Simulation summary

compound  space group  theory  result
GeRh6Zn5  Cmmm, No. 65  DFT-r2SCAN  interband ε2 at 0.5 eV 28; interband ε2 at 0.75 eV 17; interband ε2 at 1 eV 14; interband ε2 at 1.25 eV 13; interband ε2 at 1.5 eV 13; interband ε2 at 2 eV 15
Co8Si  I4/mmm, No. 139  DFT-r2SCAN  absorption cross section per unit volume of a small sphere in water from 400 to 700 nm 15 μm²/μm³; absorption cross section per unit volume of a small sphere in water from 700 to 1350 nm 3.8 μm²/μm³
MgNa2Se4U  P2/m, No. 10  DFT-HSE06  theoretical energy gap 2.3 eV
C16H10Cu3N7S3  P1  r2SCAN+rVV10  1s orbital population per H atom (occupied states) 0.6; occupied H 1s band centre relative to the VBM -7.58 eV; 3p orbital population per S atom (occupied states) 4.4; occupied S 3p band centre relative to the VBM -4.31 eV
Ti2CBi  P63/mmc  DFT-r2SCAN  average Bader volume of Ti 10.2 Å³; average Bader volume of C 14.8 Å³; average Bader volume of Bi 28.4 Å³
BiCa2MnO6  C2/m, No. 12  DFT-HSE06  theoretical smallest direct band-gap energy Eg,dir 1.82 eV
AtBiRaSr  R3m, No. 160  r2SCAN+rVV10 shifted to the HSE06 gap  ordinary-ray index of refraction at a wavelength of 589 nm 3.06; refractive index at 589 nm for light polarized along c 3.16
FeSe5Ta2  Cmcm, No. 63  r2SCAN+rVV10  shear modulus 20.7 GPa; Young's modulus (Y) 52.2 GPa; ν 0.26; ρ_calc 7.59 g/cm3; bulk modulus B 31.3 GPa; universal anisotropy index (5G_V/GR + KV/KR − 6) 4.9
Ba2CoO6Ta  I4/mmm, No. 139  r2SCAN+U  mh (∥ ab) 1.7 m_0; hole effective mass along [001] 0.96 m_0
Ga4LaY2  Immm, No. 71  DFT-r2SCAN  ε1 at 633 nm -1.4; Im(ε) at 633 nm 15
C3Mn2Sc2  C2/m, No. 12  DFT-r2SCAN  elastic constant C44 75.1 GPa; elastic constant C55 92.6 GPa; elastic constant C66 104 GPa; elastic constant C15 -9.4 GPa; elastic constant C25 16.2 GPa; elastic constant C35 21.9 GPa
MnO6PdY2  P21/c, No. 14  r2SCAN+U  EFG Vzz (Y) -8.31 ×10²¹ V/m²; yttrium electric field gradient (EFG) asymmetry parameter 0.62; EFG Vzz (Mn) 1.25 ×10²¹ V/m²; manganese electric field gradient (EFG) asymmetry parameter 0.44; size of the Mn NMR quadrupolar coupling CQ 9.95 MHz; max. NQR freq. (Mn) 2.88 MHz